compound  symmetry  functional  result
Zr3NbIn2  Cmmm  r²SCAN  nearest-neighbour Zr–Nb distance 2.95 angstrom; nearest-neighbour Zr–In distance 3.02 angstrom
Pd4CuAl5  P4/mmm  r²SCAN  nearest-neighbour Cu–Al distance 2.59 angstrom; nearest-neighbour Pd–Al distance 2.61 angstrom
Ca2AuGa2  C2/m  r²SCAN  first-neighbor distance r(Ga–Ga) 2.54 angstrom; nearest-neighbour Au–Ga distance 2.61 angstrom; nearest-neighbour Ca–Au distance 3.12 angstrom; nearest-neighbour Ca–Ga distance 3.13 angstrom
Mn₃WO₆  R3  r2SCAN+U  nearest-neighbour W–O distance 1.88 angstrom; nearest-neighbour Mn–O distance 2.07 angstrom